Computed values

Within r2SCAN, diamond (Fd-3m) with Sb on 1.56% of the C sites (2.8×10²¹ cm⁻³) (periodic array of neutral dopants, at the undoped r2SCAN lattice) (remark: not checked against measurements) is found to have a calculated ΔE_g from dopant-induced strain only of -0.118 eV.